CaLu2HfO6 [P2_1] by DFT-HSE06 → theoretical electronic band gap 6.6 eV
Rb5Al4F17 [P4/mmm] by DFT-r2SCAN → theoretical electronic band gap 6.5 eV
KNa2AuO2 [Pnnm] by DD-r2SCANH with spin-orbit coupling → theoretical electronic band gap 4.8 eV
Na3Ni4O8 [P1] by PBE+U → theoretical electronic band gap 0.0 eV
CeMnAsO [P4/nmm] by DFT-r2SCAN → theoretical electronic band gap 0.1 eV
V4Mo3Sn [Im-3m] by DFT-PBE → theoretical electronic band gap 0.0 eV
SiNH [Pmn21] by DFT-HSE06 → theoretical electronic band gap 6.3 eV
LuFe4Ge2 [Pnnm] by DFT-PBE → theoretical electronic band gap 0.0 eV
RbLaTe4 [P4/nbm], start: r²SCAN by GW (G0W0@r2SCAN) → theoretical electronic band gap 1.3 eV
Tl4InAs3 [Pc] by DFT-HSE06 → theoretical electronic band gap 0.0 eV
LiMgAlAs2 [P-4m2] by DFT-HSE06 → theoretical electronic band gap 1.5 eV
Hf4OsIrGe2 [Amm2] by DFT-r2SCAN → theoretical electronic band gap 0.0 eV